Calculated properties

Compound & Space group & Case & Functional & Remark & Net moment [μB per atom] \\
\hline
NaPrS2 & #166 & - & r2SCAN+rVV10 & - & 0.5 \\
Ba2MnO4 & I4/mmm & (100) surface, 9.8 Å film & r2SCAN+rVV10 & not the ground state & 0.5 \\
Br4CoCu2 & #121 & (101) facet, 9.9 Å thick & HISS & - & 0.4 \\
Al5Co & #164 & - & LDA & - & 0.1 \\
Fe3CoNi & P4mm & (110) surface, 3.5 Å film & HSE06 & - & 2.5 \\
Ge2Ru3V & #123 & - & PBEsol & - & 0.1 \\
LaMnP2Ru & #119 & (100) facet, 8.0 Å thick & HSE06 & - & 0.6 \\
Cs2LiFeCl6 & Fm-3m & (110) surface, 10.6 Å film & HSE06 & not the ground state & 0.5 \\
cubic praseodymium aluminate & - & - & r2SCAN & - & 0.4 \\
GaNi4Pt4 & #139 & - & r2SCAN-L & - & 0.3 \\
Ni4Zn & #87 & (110) facet, 11.7 Å thick & LDA & - & 0.3 \\
NbFeSe2 & P21/c & sheet, 2 layers & LDA & - & 0.5 \\